Calculations on a native niobium interstitial (Nb$_{i}$) in Sr$_2$NbN$_3$ [No. 15] with r²SCAN with HSE06 band edges yield a trap level E$_t$ − E$_v$ (+1/0) of 2.38 eV, a trap depth E$_c$ − E$_t$ (+1/0) of 0.98 eV, a trap level E$_t$ − E$_v$ (0/-1) of 2.70 eV and a trap depth E$_c$ − E$_t$ (0/-1) of 0.66 eV. Calculations on antimony replacing germanium (Sb$_{Ge}$) in Ca$_2$GeO$_4$ [No. 62] with DD-RSH-CAM yield a trap level E$_t$ − E$_v$ (+1/0) of 5.26 eV, a trap depth E$_c$ − E$_t$ (+1/0) of 2.45 eV, a trap level E$_t$ − E$_v$ (0/-1) of 5.65 eV and a trap depth E$_c$ − E$_t$ (0/-1) of 2.06 eV. With r²SCAN with HSE06 band edges, we obtain for N on O's site in SrCa2O3 [P-3m1] (site 1b at 0 0 0.5) a trap level E$_t$ − E$_v$ (0/-1) of 2.50 eV and a trap depth E$_c$ − E$_t$ (0/-1) of 2.50 eV. Calculations on tungsten replacing tantalum (W$_{Ta}$) in Sr$_4$Ta$_2$O$_9$ [No. 176] with hybrid DFT (HSE06) yield a trap level E$_t$ − E$_v$ (-2/-3) of 5.66 eV and a trap depth E$_c$ − E$_t$ (-2/-3) of 0.23 eV. With r²SCAN with HSE06 band edges, we obtain for a native silicon interstitial (Si$_{i}$) in BaSiN$_2$ [No. 64] (remark: further charges may be stable) a trap level E$_t$ − E$_v$ (+4/+3) of 0.57 eV. With r²SCAN with HSE06 band edges, we obtain for a native oxygen interstitial (O$_{i}$) in γ-TaON a trap level E$_t$ − E$_v$ (+2/0) of 1.56 eV, a trap depth E$_c$ − E$_t$ (+2/0) of 1.81 eV, a trap level E$_t$ − E$_v$ (0/-2) of 3.02 eV and a trap depth E$_c$ − E$_t$ (0/-2) of 0.36 eV. Calculations on Si on Hf's site in monoclinic HfO2 [P21/c] with r²SCAN with HSE06 band edges (remark: further charges may be stable) yield a trap level E$_t$ − E$_v$ (+4/+2) of 0.46 eV and a trap depth E$_c$ − E$_t$ (+4/+2) of 5.22 eV. With DD-RSH-CAM, we obtain for selenium replacing phosphorus (Se$_{P}$) in Ag$_2$Cd$_3$P$_{10}$ [No. 160] (site multiplicity 9, Wyckoff letter b, coordinates 0.18, 0.82, 0.24) (remark: further charges may be stable) a trap level E$_t$ − E$_v$ (+1/-1) of 1.20 eV and a trap depth E$_c$ − E$_t$ (+1/-1) of 0.27 eV. With r²SCAN with HSE06 band edges, we obtain for interstitial N in MgGeN2 [I-42d] (remark: further charges may be stable) a trap level E$_t$ − E$_v$ (+3/+2) of 0.06 eV and a trap depth E$_c$ − E$_t$ (+3/+2) of 3.90 eV. With r²SCAN+rVV10 with HSE06 band edges, we obtain for a tellurium-on-oxygen antisite (Te$_{O}$) in Rb$_5$LiO$_2$Te [No. 123] a trap level E$_t$ − E$_v$ (+1/0) of 0.51 eV. With hybrid DFT (HSE06), we obtain for arsenic replacing sulfur (As$_{S}$) in marcasite FeS$_2$ [No. 58] a trap level E$_t$ − E$_v$ (0/-1) of 0.99 eV and a trap depth E$_c$ − E$_t$ (0/-1) of 1.25 eV. Calculations on a sulfur vacancy (V$_{S}$) in ordered CuAlTe$_{0.5}$S$_{1.5}$ [No. 5] (4c site (0.25, 0.28, 0.74)) with DD-RSH-CAM yield a trap level E$_t$ − E$_v$ (+2/0) of 0.98 eV and a trap depth E$_c$ − E$_t$ (+2/0) of 1.94 eV.